When Zn₃Au₂Ba (C2/m, No. 12) is calculated with DFT-r2SCAN, the R(450 nm) is 62 %, the R(550 nm) is 69 %, the R(633 nm) is 70 % and the R(650 nm) is 71 %. We ran DFT-r2SCAN on UAs (Pm-3m, No. 221) and found that its R(450 nm) is 46 %, its R(550 nm) is 47 %, its R(633 nm) is 53 % and its R(650 nm) is 53 %. When Sc3RuGa3Si2 (P-62m) is calculated with DFT-r2SCAN, the R(450 nm) is 55 %, the R(550 nm) is 47 %, the R(633 nm) is 48 % and the R(650 nm) is 50 %. When Ca3Ni4Ge4 (I-43m) is calculated with DFT-r2SCAN, the R(450 nm) is 43 %, the R(550 nm) is 50 %, the R(633 nm) is 54 % and the R(650 nm) is 54 %. We ran DFT-r2SCAN on Ni₂BaAs₂ (C2/c, No. 15) and found that its R(450 nm) is 33 %, its R(550 nm) is 41 %, its R(633 nm) is 50 % and its R(650 nm) is 51 %. When NbZrC₂ (P4/mmm, No. 123) is calculated with DFT-r2SCAN, the R(450 nm) is 40 %, the R(550 nm) is 34 %, the R(633 nm) is 31 % and the R(650 nm) is 30 %. We ran DFT-r2SCAN on Cu₄LaAsP₂ (P4/nmm, No. 129) and found that its R(450 nm) is 52 %, its R(550 nm) is 51 %, its R(633 nm) is 49 % and its R(650 nm) is 49 %. When PtFe₅ (Cmmm, No. 65) is calculated with DFT-r2SCAN, the R(450 nm) is 51 %, the R(550 nm) is 57 %, the R(633 nm) is 59 % and the R(650 nm) is 60 %. When inverse Heusler AlCuFe₂ is calculated with DFT-r2SCAN, the R(450 nm) is 48 %, the R(550 nm) is 50 %, the R(633 nm) is 48 % and the R(650 nm) is 47 %. We ran DFT-r2SCAN on ErZnIn (P63/mmc) and found that its R(450 nm) is 45 %, its R(550 nm) is 42 %, its R(633 nm) is 50 % and its R(650 nm) is 53 %. We ran DFT-r2SCAN on Sn₈AgLa₂ (P4/mmm, No. 123) and found that its R(450 nm) is 66 %, its R(550 nm) is 72 %, its R(633 nm) is 76 % and its R(650 nm) is 76 %. When Rh₂Y₃Si₃ (Cmcm, No. 63) is calculated with DFT-r2SCAN, the R(450 nm) is 41 %, the R(550 nm) is 44 %, the R(633 nm) is 45 % and the R(650 nm) is 45 %. We ran DFT-r2SCAN on AuCu₄Sr₂Ge₃ (P-4m2, No. 115) and found that its R(450 nm) is 47 %, its R(550 nm) is 58 %, its R(633 nm) is 63 % and its R(650 nm) is 65 %. We ran r²SCAN+rVV10 on LaGaSb2 (P6/mmm) and found that its R(450 nm) is 44 %, its R(550 nm) is 53 %, its R(633 nm) is 53 % and its R(650 nm) is 54 %. We ran DFT-r2SCAN on PdLaP (I4₁md, No. 109) and found that its R(450 nm) is 40 %, its R(550 nm) is 45 %, its R(633 nm) is 42 % and its R(650 nm) is 41 %. We ran DFT-r2SCAN on IrAuIn4 (P4/mmm) and found that its R(450 nm) is 47 %, its R(550 nm) is 46 %, its R(633 nm) is 64 % and its R(650 nm) is 67 %. When IrRhLa₆ (P-31c, No. 163) is calculated with DFT-r2SCAN, the R(450 nm) is 49 %, the R(550 nm) is 54 %, the R(633 nm) is 58 % and the R(650 nm) is 59 %. We ran DFT-r2SCAN on W₅P₄ (I4/m, No. 87) and found that its R(450 nm) is 48 %, its R(550 nm) is 50 %, its R(633 nm) is 52 % and its R(650 nm) is 51 %. When Mg6PdIn (P4/mmm) is calculated with DFT-r2SCAN, the R(450 nm) is 79 %, the R(550 nm) is 78 %, the R(633 nm) is 79 % and the R(650 nm) is 80 %. When Ni4Pd5 (I4/mmm) is calculated with DFT-r2SCAN, the R(450 nm) is 64 %, the R(550 nm) is 69 %, the R(633 nm) is 72 % and the R(650 nm) is 72 %. We ran DFT-r2SCAN on PdRh₄Y₅ (P4/mmm, No. 123) and found that its R(450 nm) is 35 %, its R(550 nm) is 45 %, its R(633 nm) is 56 % and its R(650 nm) is 58 %. We ran DFT-r2SCAN on SnRh₆Ta (P4/mmm, No. 123) and found that its R(450 nm) is 63 %, its R(550 nm) is 62 %, its R(633 nm) is 59 % and its R(650 nm) is 59 %. We ran DFT-r2SCAN on ordered Hf₀.₁₂₅Zr₀.₈₇₅ (Immm, No. 71) and found that its R(450 nm) is 59 %, its R(550 nm) is 59 %, its R(633 nm) is 61 % and its R(650 nm) is 61 %. When Ca2RuPt3Ge4 (P-4m2) is calculated with DFT-r2SCAN, the R(450 nm) is 50 %, the R(550 nm) is 59 %, the R(633 nm) is 58 % and the R(650 nm) is 58 %. When ordered Hf₀.₅Zr₁.₅BiAs (P3m1, No. 156) is calculated with DFT-r2SCAN, the R(450 nm) is 50 %, the R(550 nm) is 45 %, the R(633 nm) is 46 % and the R(650 nm) is 46 %. When PtPdHf (P-3m1, No. 164) is calculated with DFT-r2SCAN, the R(450 nm) is 50 %, the R(550 nm) is 47 %, the R(633 nm) is 46 % and the R(650 nm) is 47 %. We ran DFT-r2SCAN on AlZnCoZr (F-43m, No. 216) and found that its R(450 nm) is 49 %, its R(550 nm) is 51 %, its R(633 nm) is 50 % and its R(650 nm) is 50 %. When Pd₁₂TaLa₃ (P4/mmm, No. 123) is calculated with DFT-r2SCAN, the R(450 nm) is 51 %, the R(550 nm) is 52 %, the R(633 nm) is 52 % and the R(650 nm) is 52 %. We ran DFT-r2SCAN on ordered V₂In₀.₅Ga₀.₅C (P-6m2, No. 187) and found that its R(450 nm) is 54 %, its R(550 nm) is 53 %, its R(633 nm) is 53 % and its R(650 nm) is 53 %. We ran r²SCAN+rVV10 on AuSrBa (P3m1, No. 156) and found that its R(450 nm) is 63 %, its R(550 nm) is 66 %, its R(633 nm) is 68 % and its R(650 nm) is 69 %. When Te₃Se (C2/m, No. 12) is calculated with r²SCAN+rVV10, the R(450 nm) is 92 %, the R(550 nm) is 92 %, the R(633 nm) is 92 % and the R(650 nm) is 92 %. When AlNi₂Sr (P6₃/mmc, No. 194) is calculated with DFT-r2SCAN, the R(450 nm) is 50 %, the R(550 nm) is 50 %, the R(633 nm) is 50 % and the R(650 nm) is 52 %.